Calculated properties

DFT-LDA predicts that BiTeSe4 (space group P-1) (remark: without LO-TO splitting) has a maximum zone-center phonon frequency (no LO-TO splitting) of 210 1/cm. DFT (PBEsol) predicts that Zr3Co2Cu3 (space group P-62m) (remark: without LO-TO splitting) has a maximum zone-center phonon frequency (no LO-TO splitting) of 228 1/cm. MACE-MPA-0 (machine-learned potential) predicts that HfRhCuAl (space group F-43m) (remark: without LO-TO splitting) has a maximum zone-center phonon frequency (no LO-TO splitting) of 251 1/cm. SevenNet-0 (machine-learned potential) predicts that BaSrPtZn (space group R3m) (remark: without LO-TO splitting) has a maximum zone-center phonon frequency (no LO-TO splitting) of 154 1/cm. DFT (PBEsol) predicts that NbWMo2 (space group Immm) (remark: without LO-TO splitting) has a maximum zone-center phonon frequency (no LO-TO splitting) of 266 1/cm. PET-MAD-S 1.6 (machine-learned potential) predicts that Au5AgZn4 (space group P4/mmm) (remark: without LO-TO splitting) has a maximum zone-center phonon frequency (no LO-TO splitting) of 164 1/cm. PET-OMat-S (machine-learned potential) gives PdNi3B2 (space group Fmm2) (remark: without LO-TO splitting) a maximum zone-center phonon frequency (no LO-TO splitting) of 479 1/cm. SevenNet-0 (machine-learned potential) predicts that CuIn2PSe2 (space group I-4m2) (remark: without LO-TO splitting) has a maximum zone-center phonon frequency (no LO-TO splitting) of 285 1/cm. DFT (PBEsol) predicts that Ta5W4Pt (space group P4/mmm) (remark: without LO-TO splitting) has a maximum zone-center phonon frequency (no LO-TO splitting) of 196 1/cm. EAM (force field) gives Ti2WNi (space group P4/mmm) (remark: without LO-TO splitting) a maximum zone-center phonon frequency (no LO-TO splitting) of 260 1/cm. EAM (force field) predicts that TiTa2W4 (space group C2/m) (remark: without LO-TO splitting) has a maximum zone-center phonon frequency (no LO-TO splitting) of 276 1/cm. PET-OMAD-S (machine-learned potential) predicts that Ca5As4P4 (space group C2/m) (remark: without LO-TO splitting) has a maximum zone-center phonon frequency (no LO-TO splitting) of 454 1/cm. PET-OMat-S (machine-learned potential) gives Ag2SiTe3 (space group Imm2) (remark: without LO-TO splitting) a maximum zone-center phonon frequency (no LO-TO splitting) of 338 1/cm. MACE-MPA-0 (machine-learned potential) predicts that LaIrAl2 (space group R3m) (remark: without LO-TO splitting) has a maximum zone-center phonon frequency (no LO-TO splitting) of 352 1/cm. DFT (PBEsol) gives HfFe2Ge (space group Fm-3m) (remark: without LO-TO splitting) a maximum zone-center phonon frequency (no LO-TO splitting) of 275 1/cm. PET-MAD-S 1.6 (machine-learned potential) gives La3RhAu (space group Cmcm) (remark: without LO-TO splitting) a maximum zone-center phonon frequency (no LO-TO splitting) of 133 1/cm.